We ran DFT-HSE06 on a (100) thin film of CaPtAl (about 7 Å thick, with gallium in place of the outermost aluminum) and found that its theoretical bandgap energy is 0.0 eV.